Computed values

Compound	Symmetry	System	Theory	Result
rhombohedral NaHf3P4	R-3m	-	DFT (PBEsol)	intrinsic resistivity at 300 K 75.2 micro-ohm cm
monoclinic SnGeCl2F2	P21	-	r2SCAN+rVV10	crystal density 3.87 g cm⁻³; cohesion energy 3.71 eV atom⁻¹
tetragonal KCo2As2	I4/mmm	-	r2SCAN meta-GGA	total magnetic moment per atom 0.00 μ_B/atom
orthorhombic CsNaTiO3	Cmcm	-	r2SCAN+rVV10	crystal density 4.50 g cm⁻³; decomposition energy ΔEd (compound minus competing phases) -11 meV per atom; cohesion energy 5.26 eV atom⁻¹
Ar2BiScF6	Fm-3m	-	r2SCAN meta-GGA	total magnetic moment per atom 0.00 μ_B/atom
monoclinic BaMg3S4	Pm	-	DD-RSH-CAM with spin-orbit coupling	theoretical smallest vertical gap relative to the band gap Eg, both from DD-RSH-CAM 0.55 eV
O3-NaScO2	R-3m	temperature: 300	Boltzmann equation in r2SCAN	orientationally averaged κ_lat at 300 K from r2SCAN 12.6 W/(m·K)
cubic PdAsPo	P213	-	r2SCAN+rVV10	enthalpy of formation -0.24 eV atom⁻¹
AcThP2	R-3m	-	phonons alone in r2SCAN, at 300 K	r2SCAN electron mean free path at 300 K 11.2 nm
cubic PbMo2O6	Fm-3m	wavelength: 633, thickness: 10	DFT (PBEsol)	a* (+ red, − green) 2; b* component in CIE L*a*b* color space -30; chroma √(a*² + b*²) 30; solar absorptivity of a planar surface 47 %; visible light transmission (VLT) at 10 nm film thickness 92 %; photon-energy span of the hyperbolic band 0.00 eV
tetragonal ThAsTe	P4/nmm	-	r2SCAN+rVV10	V/N 27.3 Å^3/atom
triclinic Rb5(NO2)(OH)4	P1	-	HSE06+D3	V/N 16.5 Å^3/atom
tetragonal Li2PbGeS4	I-42m	-	r2SCAN+rVV10	effective mass of electrons 0.45 mₑ
Sb2(AsO4)(PO4)	P-1	-	DD-r2SCANH with spin-orbit coupling	theoretical band-gap energy 6.15 eV
orthorhombic ZnIBr3	Fddd	-	r2SCAN+rVV10	V/N 33.8 Å^3/atom
AcBiBr	Cmcm	-	vdW-DF3-opt2	crystal density 8.03 g cm⁻³; total DOS at the Fermi energy 0.11 per eV per atom